Computed values

With LAK on r²SCAN geometries, we obtain for an O atom (bonded to 1 In and 2 Zn at 1.87 to 2.09 Å) in amorphous InGaZnO_x (In/Ga/Zn molar ratio 2/1/2) (defect-free, melt-quenched sample 4) (remark: such values missed their lab check; a learned potential made the glass) a ¹⁷O C_Q of 4.35 MHz. With PBEsol, we obtain for one adsorbed Co atom on an Pd(111) substrate a nearest-neighbour distance to Pd at the preferred adsorption site of 2.34 angstrom, an adsorption height at the most stable site, measured from the clean surface's topmost atom of 1.65 angstrom, a Bader charge in the ground-state adsorption site of 0.43 e, an absolute Hirshfeld spin moment of the adatom at its most stable site of 2.39 Bohr magnetons and an energy in the hcp hollow less that in the fcc hollow of -0.032 eV. With a collision-limit estimate on ωB97M-V//PBE0-D3(BJ), we obtain for the gas-phase reaction MnBr(CO)5 → Mn(CO)5 + Br (remark: not checked against measurements) a log10 k∞ (s⁻¹), upper bound, 200 °C of -13.0, a log10 k∞ (s⁻¹), upper bound, 300 °C of -7.8 and a log10 k∞ (s⁻¹), upper bound, 400 °C of -4.1. Calculations on a surface C atom (bonded to 3 H, and to B of the adsorbate; 1.2 Å above the adsorbate-free surface's top heavy atom) beside reacted BCl3 (split into CH3BCl2 (with CH3 from the slab, with no bond to the surface) and Cl (on Si)) on CH₃-terminated amorphous SiO₂ (4.1 Si-CH₃ nm⁻²) (0.69 nm⁻² coverage) with r²SCAN ΔSCF on r²SCAN+rVV10 geometries (remark: its lab check passed, but had no case like this; one small patch, and a learned potential made the glass; other products may be lower) yield an EB(C 1s) (adsorbate-free surface E_vac = 0, calibrated to one experimental line) of 289.47 eV. With r²SCAN with HSE06 band edges, we obtain for a Sb atom occupying an Y lattice site (SbY) in yttrium aluminum nitride YAl₃N₄ [Cm, #8] (chemically ordered alloy) (remark: a further charge may be stable) a most positive stable charge state of 2 e and a minimum stable charge state of 0.00 e. With ωB97M-V/SMD//B3LYP-D4 with 12 explicit outer waters, we obtain for the [In(C₄H₁₃N₃)(H₂O)₃]³⁺ complex in water (octahedral, singlet, ligand bound by 3 amine N; ligand, in any protonation state: diethylenetriamine) a summed IAO partial charge of the outer waters of 0.58 e. With r²SCAN+rVV10//rev-vdW-DF2, we obtain for the reaction Co(tmeda)* → Co(CH3N(CH2)CH2CH2N(CH3)CH3)* + H* on Si-terminated CoSi2(111) (tmeda: tetramethylethylenediamine) (remark: this method puts whole depositions too far uphill) a ΔE_rxn (species adsorbed separately) of -0.01 eV. Calculations on the O-site N dopant in a-InGaZnO₄ (Fermi level at the conduction-band minimum, relative to ½N₂ and ½O₂) with HSE06 (relaxed in HSE06) (remark: a learned potential made the glass; not checked against measurements, and a related check on crystals missed) yield a standard deviation of the defect formation energy across sites (q = +1) of 0.41 eV, a standard deviation of the defect formation energy across sites (q = 0) of 0.21 eV and a standard deviation of the defect formation energy across sites (q = -1) of 0.21 eV. Calculations on the gas-phase dissociative ionization e⁻ + SiF3(SMe) → SiF3 + SMe⁺ + 2 e⁻ with PBE0-D3(BJ)//ωB97X-D3(BJ) (remark: not checked against measurements) yield a thermodynamic threshold (T = 0 K) of 12.99 eV. Calculations on the gas-phase dissociative ionization e⁻ + BH2(iPr) → BH(iPr)⁺ (rearranged) + H + 2 e⁻ with PBE0-D3(BJ)//ωB97X-D3(BJ) (remark: not checked against measurements) yield a thermodynamic threshold (T = 0 K) of 10.88 eV. With r²SCAN+rVV10, we obtain for the reaction [C6H5N]H* + Ru(EtCp)(dmpd) → [C6H5N]Ru(EtCp)* + Hdmpd (Ru(EtCp)(dmpd) = (2,4-dimethylpentadienyl)(ethylcyclopentadienyl)ruthenium) at a full inhibitor layer of aniline (bound by aniline → C6H6N* + ½ H2; 4.5 per nm²) on bare TiN(100) (1.78 nm² cell) (remark: not checked against measurements; from a constrained structure, not a true saddle) a TS energy relative to separated reactants of 6.63 eV. Calculations on a Ga atom (neighbours O at 1.82, 1.87 and 1.90 Å; nearest metal Zn at 2.74 Å; 2.55 Å from the defect) with the most spin in its sphere at interstitial H (charge 0; as a hydroxyl; nearest metals Ga at 2.4 Å, Zn at 2.5 Å, Ga at 2.6 Å, Zn at 2.7 Å and Zn at 2.8 Å) in Ga-Zn-O in the amorphous phase (Ga:Zn at. ratio 1:2) with HSE06 on r²SCAN geometries (remark: not checked against measurements; a learned potential made the glass; this method's Ga and In couplings were 30 to 70% too small in two measured radicals; the isotropic part lacks core polarization; this form is never the stable one in HSE06) yield a Fermi contact term of the ⁶⁹Ga nucleus of 1839 MHz, a ⁶⁹Ga principal HFCC (smallest in magnitude) of 1770 MHz, a ⁶⁹Ga HFC tensor principal value of intermediate magnitude of 1771 MHz and a largest-magnitude ⁶⁹Ga A-tensor principal component of 1976 MHz.